Computed values

When cubic TiN [Fm-3m] (in the TiC lattice) is calculated with PBEsol, the bulk modulus is 230 GPa. Experimentally, unstrained TiN (Fm-3m) has a bulk modulus of 292 GPa.
We ran PBE on monoclinic Co3Ni2Si10 [C2/m] ((001)-plane biaxial strain: +2.4%) and found that its volume is 13.3 Å³ per atom.
We ran SevenNet-l3i5 (machine-learned potential) on monoclinic RuSTe [Cm] ((001)-plane biaxial strain: +1%) and found that its energy relative to the unstrained cell is 1.328 meV/atom and its mean in-plane stress, positive in tension is 1.049 GPa.
When tetragonal ordered Al0.5Ga0.5P [P-4m2] is calculated with GFN1-xTB (tight binding), the volume is 21.9 Å³ per atom.
When cubic ZrSn3C4 [P-43m] (+0.5% [001] uniaxial strain) is calculated with HSE06@PBE, the computed band gap is 2.68 eV.
We ran GW (G0W0@PBE) on trigonal Li3LaBi2 [P-3m1] ((0001)-plane biaxial strain: +2%) (remark: doubtful: the gap is so narrow that the bands may be crossed or inverted) and found that its computed band gap is 0.03 eV.
We ran PBE0@PBE on orthorhombic Li2HOI [Pnma] (under +1.8% shear between [100] and [010]) and found that its computed smallest direct gap is 6.124 eV.
When hexagonal NbMo3Se8 [P-6m2] is calculated with GFN1-xTB (tight binding) (remark: doubtful: it relaxed to a cell whose proportions differ from the given one's by over 8%), the volume is 19.4 Å³ per atom.
We ran HSE06 on cubic SrF2 and found that its computed band gap is 8.79 eV.
When L12 YAl3 [Pm-3m] is calculated with PBEsol, the elastic constant C44 is 67.48 GPa, the Poisson's ratio (Hill average) is 0.182, the longitudinal speed of sound in a polycrystal is 6.706 km/s, the transverse speed of sound in a polycrystal is 4.181 km/s and the elastic Debye temperature is 515.9 K.
We ran PBE on orthorhombic Ge3Si11 [Imm2] (-1.5% [100] uniaxial strain) and found that its computed smallest direct gap is 0.403 eV.
When tetragonal ordered Ta0.5Nb0.5Ru3 [P4/mmm] ((001)-plane biaxial strain: +1.6%) is calculated with PBEsol, the density of states within about 0.2 eV of the Fermi level is 1.133 states/eV per atom.